CuIn2PSe2 in I-4m2 | vdW-DF3-opt1 | calculated band-gap energy 0.00 eV
Mg₂NbRh₄In in P4/mmm | PET-OMat-S (machine-learned potential) | G_H 62.76 GPa | Hill-averaged Young's modulus 165.4 GPa | C11 247.7 GPa | C12 85.87 GPa | C13 124.4 GPa | C33 197.8 GPa
Sb₄Se₃ in R3̄m | rVV10 | ΔH_f -0.18 eV atom⁻¹
AgRhSe₂ in R3̄m | PET-OMAD-S (machine-learned potential) | incompressibility 83 GPa
BaMg₅P₄ in P3̄m1 | optB88-vdW | ΔH_f -0.91 eV atom⁻¹
MoB in I4₁/amd | DFT (LDA) | near-Fermi-level density of states (DOS, window half-width ≈ 0.2 eV) 0.327 states/eV per atom
Sn7Ge in Cm, at 6 GPa | DFT-r2SCAN (remark: without LO-TO splitting) | highest-frequency Γ mode without LO–TO splitting 242 cm⁻¹
LaMo₂Si₂C in P4/mmm, +1.6% uniaxial strain along [110] | PET-OMAD-S (machine-learned potential) | lowest q = 0 optical phonon frequency ν_opt (minus sign if imaginary) 106.3 cm⁻¹